Formula & Symmetry & System & Functional & Remark & Result \\
\hline
low quartz (silica) & - & Ge at the Si position complexed with Ge at the Si position, charge -1, spin 1/2, about C1 symmetry, nucleus: O with 2 Ge at 1.72 to 1.92 Å, 1.92 Å from the atom with the most spin & DFT-HSE06 & this charge is never the stable one & a_iso(¹⁷O) -133 MHz; b(¹⁷O) in A∥ = a + 2b -43.0 MHz; ∫(ρ↑ − ρ↓) dV over the atom's Voronoi cell 0.252 electrons; s-projected spin magnetization within the atom's PAW sphere 0.016 electrons; integrated p spin density inside the atomic PAW sphere 0.206 electrons \\
polar orthorhombic hafnium oxide & Pca21 & H in an interstitial position complexed with an O self-interstitial, charge 0, spin 1/2, about C1 symmetry, nucleus: O with 1 H at 0.99 Å and 3 Hf at 2.14 to 2.40 Å, part of the defect, 2.29 Å from the atom with the most spin & DFT-HSE06 & this charge is never the stable one; the electron may be partly the host's own & a_iso(¹⁷O) -10.2 MHz; b(¹⁷O) in A∥ = a + 2b -2.92 MHz; ¹⁷O NQCC -4.56 MHz; asymmetry parameter of the electric-field-gradient (EFG) tensor 0.28; ∫(ρ↑ − ρ↓) dV over the atom's Voronoi cell 0.014 electrons; s-projected spin magnetization within the atom's PAW sphere 0.001 electrons \\